Formula	System	Theory	Remark	Result
low-density a-InGaZnO4 (ρ = 5.53 g/cm³)	O atom (bonded to 1 In, 1 Ga and 2 Zn; 2.87 Å from the defect) at interstitial H (charge +1; as a hydroxyl; nearest metals In at 2.5 Å, Zn at 2.6 Å, Zn at 2.8 Å, Ga at 2.9 Å and Zn at 3.2 Å)	LAK on r²SCAN geometries	such values missed their lab check; a learned potential made the glass	quadrupole coupling C_Q of ¹⁷O 1.83 MHz
In-Ga-O in the amorphous phase (In:Ga at. ratio 1:1)	O atom (bonded to 3 Ga at 1.82 to 2.05 Å), pristine structure from quench run 3	LAK on r²SCAN geometries	such values missed their lab check; a learned potential made the glass	quadrupole coupling C_Q of ¹⁷O 4.26 MHz
amorphous In-Ga-Zn oxide (In:Ga:Zn = 2:1:2)	O atom (bonded to 2 In and 2 Zn; to 2 In and 1 Zn without the defect; 3.61 Å from the defect) at interstitial H (charge -1; as H on metal; nearest metals Zn at 1.8 Å, In at 1.9 Å, Zn at 2.4 Å, In at 3.3 Å and Zn at 3.4 Å)	HSE06 on r²SCAN geometries	such values missed their lab check; a learned potential made the glass; usually not the lowest form at this charge; the sign means little, as η is near 1	quadrupole coupling C_Q of ¹⁷O -2.58 MHz
amorphous indium gallium zinc oxide with an atomic ratio of In:Ga:Zn = 2:2:1	O atom (bonded to 1 In, 1 Ga and 2 Zn; 2.82 Å from the defect) at interstitial H (charge +1; as a hydroxyl; nearest metals Zn at 2.3 Å, Zn at 2.5 Å, In at 2.7 Å, Ga at 2.9 Å and Ga at 3.0 Å)	HSE06 on r²SCAN geometries	such values missed their lab check; a learned potential made the glass; includes a lasting rearrangement of the glass	quadrupole coupling C_Q of ¹⁷O 2.70 MHz
amorphous In-Ga-Zn oxide (In:Ga:Zn = 1:1:4)	O atom (bonded to 2 In and 2 Zn; 3.51 Å from the defect) at an O vacancy (charge +2; the missing O was bonded to 1 In and 3 Zn; nearest metals Zn at 2.4 Å, Zn at 2.4 Å, Zn at 2.4 Å, In at 2.6 Å and Zn at 3.1 Å)	LAK on r²SCAN geometries	such values missed their lab check; a learned potential made the glass; includes a lasting rearrangement of the glass	quadrupole coupling C_Q of ¹⁷O 0.86 MHz
amorphous indium gallium zinc oxide with an atomic ratio of In:Ga:Zn = 10:1:1	O atom (bonded to 3 In and 1 Ga; 3.17 Å from the defect) at an O vacancy (charge 0; the missing O was bonded to 4 In; nearest metals In at 1.7 Å, In at 2.3 Å, In at 2.6 Å, In at 2.7 Å and Ga at 3.4 Å)	LAK on r²SCAN geometries	such values missed their lab check; a learned potential made the glass; it may ionize in a larger cell	quadrupole coupling C_Q of ¹⁷O 2.12 MHz
amorphous In-Ga-Zn oxide (In:Ga:Zn = 5:1:6)	O atom (neighbours Zn at 2.03 Å (which has 4 O), In at 2.10 Å (5 O), In at 2.11 Å (6 O), In at 2.17 Å (6 O); 3.94 Å from the defect) at an O vacancy holding one H (charge -1; as H on metal; the missing O was bonded to 1 In and 3 Zn; nearest metals Zn at 1.6 Å, Zn at 1.8 Å, In at 2.0 Å, Zn at 2.2 Å and Zn at 3.1 Å)	HSE06 on r²SCAN geometries	such values missed their lab check; a learned potential made the glass; it may ionize in a larger cell; metals trap two of the electrons, and in HSE06 such forms are almost never as stable as charge +1	quadrupole coupling C_Q of ¹⁷O 3.75 MHz; field-gradient asymmetry η 0.53
amorphous indium gallium zinc oxide with an atomic ratio of In:Ga:Zn = 3:1:1	O atom (bonded to 2 In and 1 Zn; 3.52 Å from the defect) at an O vacancy holding one H (charge -1; as H on metal; the missing O was bonded to 2 In and 1 Zn; nearest metals Ga at 1.1 Å, Zn at 1.8 Å, Zn at 2.0 Å, In at 3.3 Å and Zn at 3.4 Å)	r2SCAN meta-GGA	such values missed their lab check; a learned potential made the glass; it may ionize in a larger cell; metals trap two of the electrons, and in HSE06 such forms are almost never as stable as charge +1	quadrupole coupling C_Q of ¹⁷O 4.41 MHz; field-gradient asymmetry η 0.34